crystal; system; theory; remark; result
Cl/Si(100) at a coverage of 10.2 atoms/nm² (starting from the clean p(2×2) buckled-dimer surface); one impact of a neutral 25 eV Ar atom, incident along the normal, aimed at a point 0.1 Å from the middle of the widest gap between the top atoms, on a line that passes 0.29 Å from Cl 1.1 Å below the top and 0.60 Å from Si 3.0 Å below the top, slab at 0 K, depths below the host's highest atom, negative above it; r2SCAN molecular dynamics; one trajectory, not a mean; "potential energy change at 1.2 fs -0.01 eV; potential energy change at 7.1 fs 0.08 eV; potential energy change at 13.1 fs 1.15 eV; potential energy change at 19.4 fs 7.32 eV; potential energy change at 24.2 fs 13.20 eV; potential energy change at 34.3 fs 6.26 eV"
clean (100) surface of tungsten; one impact of a neutral 25 eV He atom, normal incidence, impact parameters 1.29 and 1.64 Å to two top-layer W atoms, slab at 0 K, depth measured from the topmost host atom, positive inward; r2SCAN molecular dynamics; one trajectory, not a mean; "potential energy change at 0.4 fs 0.05 eV; potential energy change at 2.3 fs 0.19 eV; potential energy change at 4.1 fs 0.55 eV; potential energy change at 6 fs 1.50 eV; potential energy change at 8 fs 4.87 eV; potential energy change at 10.2 fs 8.34 eV"